{"compound": "L12 PtCu3", "method": "GGA-PBE", "density of states within about 0.2 eV of the Fermi level [states/eV per atom]": 0.427, "mean Fermi velocity [10⁵ m/s]": 5.367}
{"compound": "ErZn", "space_group": "Pm-3m", "system": "using the LaZn cell parameters", "method": "GGA-PBEsol", "density of states within about 0.2 eV of the Fermi level [states/eV per atom]": 2.829, "mean Fermi velocity [10⁵ m/s]": 1.199, "spin polarisation near the Fermi level [%]": -75.94, "largest spin moment on one atom [μB]": 2.416}